Simulation summary

Task: estimate the HSE06 (partly with r²SCAN force constants) + T-matrix and Boltzmann transport result for Co on C's site in 4H-SiC (space group P63mc) (4H polytype, quasi-cubic (k) C site, charge -1, Co relaxed off the site, like an interstitial beside a vacancy, no free-carrier scattering, 1e20 defects/cm³, averaged over directions) (remark: the same calculation in r2SCAN missed its lab check on dopants that give free carriers; the defect's scattering is probably a little low; from a small supercell, whose images affect the defect strongly).
Answer: lattice thermal conductivity reduction at room temperature 67 % and additional thermal resistivity at room temperature 4.4 m K/kW